First-principles data

At the r²SCAN+D4 level, Cs₂RbKI₄ (Cmmm) shows a maximum phonon frequency at Γ (simulation cell) of 90.10 1/cm and an E_mix (ref. Rb₃KI₄ and Cs₃KI₄, both Cmmm) of 12.29 meV atom⁻¹.
According to DFT (PBEsol), alpha-rubidium telluride (Pnma) has a maximum phonon frequency at Γ (simulation cell) of 102.2 1/cm.
According to PET-OMat-S (machine-learned potential), CaSn2Se2S (Amm2) has a maximum phonon frequency at Γ (simulation cell) of 195.8 1/cm.
At the MACE-MPA-0 (machine-learned potential) level, IrRh₂Si₂ (C2/m) shows a maximum phonon frequency at Γ (simulation cell) of 410.8 1/cm and an E_mix (ref. Ir₃Si₂ and Rh₃Si₂, both P3̄m1) of 3.857 meV atom⁻¹.
At the HSE06+D3(BJ) level, H₂InIBr₄ (P1) shows a maximum phonon frequency at Γ (simulation cell) of 2179 1/cm and an E_mix (ref. H₂InI₅ and H₂InBr₅, both P1) of 13.76 meV atom⁻¹.
At the SevenNet-l3i5 (machine-learned potential) level, BaMnNiSb₂ (F222) shows a maximum phonon frequency at Γ (simulation cell) of 147.4 1/cm.
According to DFT (r2SCAN), HgMoO₄ (mercury(II) molybdate) (C2/c) has a maximum phonon frequency at Γ (simulation cell) of 931.7 1/cm.
According to DFT (PBEsol), Al3NPAs (Cm) (remark: doubtful: it relaxed to a cell whose proportions differ from the given one's by over 8%) has a maximum phonon frequency at Γ (simulation cell) of 652.3 1/cm.
According to DFT (r2SCAN), RaMg₂SeS₂ (Immm) has a maximum phonon frequency at Γ (simulation cell) of 317.5 1/cm and an E_mix (ref. RaMg₂S₃ and RaMg₂Se₃, both Immm) of -4.199 meV atom⁻¹.
At the hybrid DFT (HSE06) level, RbKLaYO₄ (P2/m) shows a maximum phonon frequency at Γ (simulation cell) of 490.2 1/cm and an E_mix (ref. K₂LaYO₄ and Rb₂LaYO₄, both P2/m) of 0.232 meV atom⁻¹.
According to hybrid DFT (HSE06), BaSbO₃ (R3̄) has a maximum phonon frequency at Γ (simulation cell) of 646.6 1/cm.
According to MACE-MPA-0 (machine-learned potential), Pb2Sn2Se2STe (Cm) has a maximum phonon frequency at Γ (simulation cell) of 161.7 1/cm and an E_mix (ref. Pb₂Sn₂S₃Te and Pb₂Sn₂Se₃Te, both Cm) of 0.906 meV atom⁻¹.
According to hybrid DFT (HSE06), Al3GaP2Sb2 (C2) has a maximum phonon frequency at Γ (simulation cell) of 426.5 1/cm and an E_mix (ref. Al₂PSb and Ga₂PSb, both I4̄2d) of 1.969 meV atom⁻¹.
At the hybrid DFT (HSE06) level, BeS (beryllium sulfide) (P4₂/mnm) shows a maximum phonon frequency at Γ (simulation cell) of 633.0 1/cm.
According to DFT (r2SCAN), In4S4TeSe (Imm2) has a maximum phonon frequency at Γ (simulation cell) of 345.6 1/cm and an E_mix (ref. In₂S₂Te and In₂S₂Se, both I41md) of 0.868 meV atom⁻¹.
According to HSE06+D3(BJ), Sb₄O₄SeS (Pm) has a maximum phonon frequency at Γ (simulation cell) of 629.8 1/cm.
According to SevenNet-0 (machine-learned potential), MoPt₃ (P6₃/mmc) has a maximum phonon frequency at Γ (simulation cell) of 143.3 1/cm.
According to CHGNet 0.3.0+D3(BJ) (machine-learned potential), HfVI₆ (C2/m) (-0.75% biaxial strain parallel to (0001)) has a maximum phonon frequency at Γ (simulation cell) of 136.8 1/cm, a strain energy per atom of 0.287 meV atom⁻¹ and an average of the two in-plane principal stresses (tension taken as positive) of -0.197 GPa.
At the hybrid DFT (HSE06) level, Zn₃In₃As₂PTe₃ (Cm) shows a maximum phonon frequency at Γ (simulation cell) of 318.9 1/cm and an E_mix (ref. ZnInAsTe and ZnInPTe, both R3m) of 0.038 meV atom⁻¹.
According to PET-OMat-S+D3(BJ) (machine-learned potential), Rb₂Ge₂SbBi (Cm) has a maximum phonon frequency at Γ (simulation cell) of 212.2 1/cm.
At the DFT (PBEsol) level, BeZnTe₂ (P4̄m2) shows a maximum phonon frequency at Γ (simulation cell) of 473.6 1/cm and an E_mix (ref. ZnTe and BeTe, both F4̄3m) of 17.77 meV atom⁻¹.
At the MACE-MPA-0 (machine-learned potential) level, PtCo₃Ge₂ (P4mm) shows a maximum phonon frequency at Γ (simulation cell) of 306.0 1/cm.
According to DFT (PBEsol), CsRb₃Ni₂O₄ (Amm2) has a maximum phonon frequency at Γ (simulation cell) of 838.8 1/cm, a largest local spin magnetic moment μ_spin of 1.206 μ_B and an E_mix (ref. Cs₂NiO₂ and Rb₂NiO₂, both I4/mmm) of 6.036 meV atom⁻¹.
At the optB88-vdW level, Pb₂Sn₂SeSTe₂ (P2/m) shows a maximum phonon frequency at Γ (simulation cell) of 170.9 1/cm.
At the DFT (r2SCAN) level, Na3AgBr3I (Cm) shows a maximum phonon frequency at Γ (simulation cell) of 177.2 1/cm and an E_mix (ref. Ag₄Br₃I and Na₄Br₃I, both I4̄2m) of 1.852 meV atom⁻¹.
At the PET-MAD-S 1.6 (machine-learned potential) level, Y₂TeSe₃ (P4̄m2) shows a maximum phonon frequency at Γ (simulation cell) of 192.9 1/cm and an E_mix (ref. YTe₂ and YSe₂, both P4/nmm) of 7.619 meV atom⁻¹.
According to PET-OMat-S+D3(BJ) (machine-learned potential), In₂Al₂P₃As (Cmm2) has a maximum phonon frequency at Γ (simulation cell) of 413.4 1/cm.
At the DFT (r2SCAN) level, HfSe₂ (hafnium diselenide) (Fddd) shows a maximum phonon frequency at Γ (simulation cell) of 243.5 1/cm.
At the SevenNet-0 (machine-learned potential) level, CaO2 (C2/c) shows a maximum phonon frequency at Γ (simulation cell) of 841.4 1/cm.
At the rigid-ion Morse (force field) level, BaZrO3 (R-3c) (remark: doubtful) shows a maximum phonon frequency at Γ (simulation cell) of 928.5 1/cm.
At the DFT (r2SCAN) level, Ba₄HfSnO₈ (Cmmm) shows a maximum phonon frequency at Γ (simulation cell) of 762.8 1/cm and an E_mix (ref. Ba₂SnO₄ and Ba₂HfO₄, both I4/mmm) of -5.127 meV atom⁻¹.
According to r²SCAN+rVV10, 2H-tungsten ditelluride has a maximum phonon frequency at Γ (simulation cell) of 247.1 1/cm.